Simulation summary

* cubic Al22 As13 Na1 Te14 (space group F-43m): HSE theoretical E_gap 1.86 eV